Within r2SCAN, the (110) surface plane of sillenite Bi12PbO20 is found to have a γ_surf of 0.56 J m-2. The (0001) surface plane of Co2FeSi6 in P-3m1 was studied in r2SCAN, where its γ_surf equals 1.67 J m-2. Within r2SCAN, the (11-2) surface plane of IrRhNdLaO6 in P2_1 (remark: may be polar) is found to have a γ_surf of 1.67 J m-2. The (041) surface of Sc2WB6 in Pbam was studied in r2SCAN, where its γ_surf equals 2.51 J m-2. The (010) surface plane of Ni2TcMoTa2B4 in Pmm2 (NM calculation) was studied in r2SCAN, where its γ_surf equals 3.17 J m-2. Within PBEsol, the (311) surface plane of AgRhScDy in F-43m is found to have a γ_surf of 1.39 J m-2. The (11-20) surface of Hf3W2Si3B in P63/mcm was studied in r2SCAN, where its γ_surf equals 2.17 J m-2. The (021) surface of Cu3GaS4 in P2221 was studied in r2SCAN, where its γ_surf equals 0.57 J m-2. The (01-18) surface plane of ZnMoAs2 in R3m was studied in r2SCAN (remark: perhaps lowered by a distortion), where its γ_surf equals 0.93 J m-2. The (105) surface of RbAgCdTe2 in I-4m2 was studied in r2SCAN+rVV10, where its γ_surf equals 0.37 J m-2. Within r2SCAN, the (100) surface plane of Pd6HfSc in Fm-3m is found to have a γ_surf of 2.03 J m-2. Within r2SCAN, the (110) surface plane of ullmannite-type IrBiSe is found to have a γ_surf of 1.16 J m-2. Within r2SCAN, the (0001) surface plane of InPt11Ba4 in R3m is found to have a γ_surf of 0.81 J m-2. Within PBEsol, the (211) surface plane of NiYbC2 in Amm2 is found to have a γ_surf of 1.79 J m-2. Within r2SCAN+rVV10, the (001) surface plane of AgTe in Pbca is found to have a γ_surf of 0.33 J m-2. The (02-21) surface of BaFe3PtSb12 in R-3 (no spin) was studied in r2SCAN (remark: may be polar), where its γ_surf equals 0.90 J m-2. The (10-10) surface plane of SiSe in P6_3mc was studied in r2SCAN, where its γ_surf equals 0.07 J m-2. Within r2SCAN+U, the (10-1) surface plane of CrCoB2O6 in C2/c is found to have a γ_surf of 0.82 J m-2. The (100) surface plane of PtFeSb6 in Pn-3 (NM calculation) was studied in r2SCAN (remark: may be polar), where its γ_surf equals 0.90 J m-2. The (111) surface plane of SnRhSbO6 in P4_2nm was studied in r2SCAN (remark: may be polar), where its γ_surf equals 1.85 J m-2. The (103) surface of La4Bi2Sb in I-42d was studied in PBEsol, where its γ_surf equals 0.87 J m-2. The (10-11) surface plane of ScAgSe2 in P-3m1 was studied in r2SCAN, where its γ_surf equals 0.40 J m-2. Within r2SCAN, the (10-12) surface of NaNb3O5F6 in P6322 is found to have a γ_surf of 0.41 J m-2. Within r2SCAN+rVV10, the (11-26) surface plane of ordered RbNaSnSbBr0.5Cl0.5 in R3m (remark: may be polar) is found to have a γ_surf of 0.49 J m-2.